Simulation summary

crystal; symmetry; functional; mean electron effective mass [m_e]
Ga2Al3BAs6; Cm; DFT-r2SCAN; 0.20